crystal & space group & case & method & remark & result \\
\hline
InCu₃O₂ (0001) surface & R3̄m & 9.7-Å-thick slab & GGA-PBEsol & - & avg. NN distance rNN 1.913 Å; separation of the film's two opposite outermost atomic planes 7.831 Å; minimum interatomic distance 1.809 Å \\
CaF2-type CoSi₂ (111) surface & - & 12.4-Å-thick slab & GGA-PBE & - & avg. NN distance rNN 2.303 Å; separation of the film's two opposite outermost atomic planes 10.58 Å; minimum interatomic distance 2.288 Å \\
double hexagonal close-packed La (0001) surface & - & 6.1-Å-thick slab & GGA-PBE & - & avg. NN distance rNN 3.558 Å; separation of the film's two opposite outermost atomic planes 2.814 Å; minimum interatomic distance 3.558 Å \\
hcp Ag (0001) surface & - & 16.4-Å-thick slab & GGA-PBEsol & - & avg. NN distance rNN 2.862 Å; separation of the film's two opposite outermost atomic planes 14.02 Å; minimum interatomic distance 2.860 Å \\
LiFe6Ge4 & R-3m & (0001) surface, 6.4 Å film & GGA-PBEsol & - & avg. NN distance rNN 2.464 Å; separation of the film's two opposite outermost atomic planes 5.107 Å; minimum interatomic distance 2.432 Å \\
MoCrAl (110) surface & I4mm & 10.8-Å-thick slab & GGA-PBEsol & doubtful & avg. NN distance rNN 2.470 Å; separation of the film's two opposite outermost atomic planes 9.007 Å; minimum interatomic distance 2.365 Å \\
ordered Ga₀.₅Al₀.₅ (100) surface & C2/m & 4.7-Å-thick slab & GGA-PBEsol & - & avg. NN distance rNN 2.861 Å; separation of the film's two opposite outermost atomic planes 2.819 Å; minimum interatomic distance 2.861 Å \\
B19 TiPt (100) surface & Pmma & 13.7-Å-thick slab & GGA-PBEsol & - & avg. NN distance rNN 2.658 Å; separation of the film's two opposite outermost atomic planes 11.56 Å; minimum interatomic distance 2.597 Å \\
PtNiSi₂ (100) surface & Pmn2₁ & 7.0-Å-thick slab & GGA-PBE & - & avg. NN distance rNN 2.321 Å; separation of the film's two opposite outermost atomic planes 5.237 Å; minimum interatomic distance 2.245 Å \\
ZrMnAuIn (110) surface & P4mm & 7.4-Å-thick slab & GGA-PBE & - & avg. NN distance rNN 2.827 Å; separation of the film's two opposite outermost atomic planes 5.424 Å; minimum interatomic distance 2.703 Å \\
rhombohedral MoS₂ & - & 2D sheet, 2L & PBE+D3(BJ) & - & avg. NN distance rNN 2.400 Å; z_max − z_min of the atomic positions 9.158 Å; average layer-to-layer distance 6.025 Å \\
ordered Mg₀.₂₅Zn₀.₇₅O (010) surface & Amm2 & 7.9-Å-thick slab & GGA-PBE & - & avg. NN distance rNN 1.904 Å; separation of the film's two opposite outermost atomic planes 6.961 Å; minimum interatomic distance 1.855 Å \\